{"compound": "K3H2F", "space_group": "P-3m1, #164", "method": "DFT (PBEsol)", "Voigt–Reuss–Hill shear modulus [GPa]": 13.17, "Young's modulus E in the Hill approximation [GPa]": 32.25, "elastic constant C11 [GPa]": 36.59, "elastic constant C12 [GPa]": 10.09, "elastic constant C13 [GPa]": 11.84, "elastic constant C33 [GPa]": 34.62}
{"compound": "CaCu3Si4O12", "space_group": "Im-3", "method": "B3LYP", "Voigt–Reuss–Hill shear modulus [GPa]": 177.2, "Young's modulus E in the Hill approximation [GPa]": 433.6, "elastic constant C11 [GPa]": 472.7, "elastic constant C12 [GPa]": 155.4, "elastic constant C44 [GPa]": 190.8, "largest atomic spin magnetic moment [μB]": 0.728}
{"compound": "Zr3TiMo4Ge4", "space_group": "Pm", "method": "PET-OMat-S (machine-learned potential)", "Voigt–Reuss–Hill shear modulus [GPa]": 93.11, "Young's modulus E in the Hill approximation [GPa]": 234.7, "Γ-point frequency of the computational cell's topmost phonon branch [cm^-1]": 297.9, "mixing enthalpy with respect to Pnma ZrMoGe and Pnma TiMoGe [meV per atom]": 7.601, "Poisson's ratio (Hill)": 0.260, "longitudinal sound speed in the polycrystalline material [km/s]": 5.994}
{"compound": "SrMgLaIn", "space_group": "P4mm, #99", "method": "SevenNet-0 (machine-learned potential)", "Voigt–Reuss–Hill shear modulus [GPa]": 10.37, "Young's modulus E in the Hill approximation [GPa]": 28.14, "elastic constant C11 [GPa]": 41.71, "elastic constant C12 [GPa]": 29.85, "elastic constant C13 [GPa]": 28.56, "elastic constant C33 [GPa]": 37.35}
{"compound": "CaPdNiP2", "space_group": "I-4m2, #119", "method": "MACE-MPA-0 (machine-learned potential)", "Voigt–Reuss–Hill shear modulus [GPa]": 43.10, "Young's modulus E in the Hill approximation [GPa]": 114.9, "elastic constant C11 [GPa]": 177.8, "elastic constant C12 [GPa]": 59.55, "elastic constant C13 [GPa]": 94.06, "elastic constant C33 [GPa]": 190.2}
{"compound": "RuCo2PtAl4", "space_group": "R-3m", "method": "MACE-MPA-0 (machine-learned potential)", "Voigt–Reuss–Hill shear modulus [GPa]": 81.07, "Young's modulus E in the Hill approximation [GPa]": 212.3, "elastic constant C11 [GPa]": 315.1, "elastic constant C12 [GPa]": 135.4, "elastic constant C13 [GPa]": 110.7, "elastic constant C33 [GPa]": 327.1}
{"compound": "Ni6In2N", "space_group": "Fm-3m, #225", "method": "MACE-MPA-0 (machine-learned potential)", "Voigt–Reuss–Hill shear modulus [GPa]": 54.60, "Young's modulus E in the Hill approximation [GPa]": 146.0, "elastic constant C11 [GPa]": 191.5, "elastic constant C12 [GPa]": 127.6, "elastic constant C44 [GPa]": 78.17, "Poisson's ratio (Hill)": 0.337}
{"compound": "Y8C4Bi", "space_group": "C2/m, #12", "method": "PET-OMat-S (machine-learned potential)", "Voigt–Reuss–Hill shear modulus [GPa]": 32.30, "Young's modulus E in the Hill approximation [GPa]": 84.37, "Poisson's ratio (Hill)": 0.306, "longitudinal sound speed in the polycrystalline material [km/s]": 4.553, "transverse sound velocity v_t of the polycrystalline aggregate [km/s]": 2.407, "elastic-constant Debye temperature T_D [K]": 285.1}
{"compound": "MgSc5Pt4", "space_group": "P4/mmm", "method": "PET-MAD-S 1.6 (machine-learned potential)", "Voigt–Reuss–Hill shear modulus [GPa]": 33.92, "Young's modulus E in the Hill approximation [GPa]": 90.53, "elastic constant C11 [GPa]": 135.6, "elastic constant C12 [GPa]": 89.31, "elastic constant C13 [GPa]": 79.32, "elastic constant C33 [GPa]": 89.18}
{"compound": "ZnSbI", "space_group": "Cmcm, #63", "method": "rVV10", "Voigt–Reuss–Hill shear modulus [GPa]": 11.90, "Young's modulus E in the Hill approximation [GPa]": 30.51, "Poisson's ratio (Hill)": 0.281}
{"compound": "Al5B2N7", "space_group": "R3m, #160", "method": "DFT (PBEsol)", "Voigt–Reuss–Hill shear modulus [GPa]": 107.8, "Young's modulus E in the Hill approximation [GPa]": 278.8, "elastic constant C11 [GPa]": 360.8, "elastic constant C12 [GPa]": 194.8}
{"compound": "NbSiC2", "space_group": "Pmn21", "method": "PET-OMat-S (machine-learned potential)", "Voigt–Reuss–Hill shear modulus [GPa]": 68.50, "Young's modulus E in the Hill approximation [GPa]": 183.5, "Poisson's ratio (Hill)": 0.340, "longitudinal sound speed in the polycrystalline material [km/s]": 7.597, "transverse sound velocity v_t of the polycrystalline aggregate [km/s]": 3.745, "elastic-constant Debye temperature T_D [K]": 541.9}